Computed values

GGA-PBEsol gives ZrNiAuAl [P$\bar{6}$m2, no. 187] (remark: without LO-TO splitting) a highest phonon wavenumber at q = 0 (without LO–TO splitting) of 327 1/cm.

HSE predicts that MgCuTe$_{2}$ [Amm2, no. 38] (in the unit cell of MgAgTe$_{2}$) (remark: doubtful: it relaxed to a cell whose proportions differ from the given one's by over 8%) has a calculated VBM–CBM gap of 0.0 eV.